According to r2SCAN+U, tetragonal Ni2ZnO4 [I41/a, tetragonal] has a net magnetization of 0.29 μ_B/atom.
At the r2SCAN level, tetragonal HgBeGe2P4 [I-4, tetragonal] shows a net magnetization of 0.00 μ_B/atom.
According to r2SCAN, orthorhombic ZnY4Si3 [Pmm2, orthorhombic] (remark: the magnetic order is undecided) has a net magnetization of 0.12 μ_B/atom.
According to HSE06, TaNbW2S8 [Pmm2] has a net magnetization of 0.01 μ_B/atom.
According to r2SCANh, AgTeO3 [P21/m] has a net magnetization of 0.00 μ_B/atom.
According to r2SCAN, double perovskite IrZnSr2O6 [P21/c, monoclinic] has a net magnetization of 0.00 μ_B/atom.
At the r2SCAN level, CuVF6 [P-1] shows a net magnetization of 0.00 μ_B/atom.
According to r2SCAN, monoclinic Ti8O2N3 [C2/m, monoclinic] has a net magnetization of 0.00 μ_B/atom.